DFT results

According to r2SCAN+rVV10, polar orthorhombic (Pca21) Hf0.5Zr0.5O2 with Mg on 6.25% of the cation sites and compensating vacancies on 3.12% of the O sites ((001) film at +2% biaxial strain, one quasi-random Hf15Zr15Mg2O62 cell, uniform polarization reversal through the tetragonal structure) (remark: the tetragonal structure is distorted) has a volume per cation site at the transition state of 34.46 Å³ and a calculated VBM–CBM gap (at the transition state) of 4.55 eV.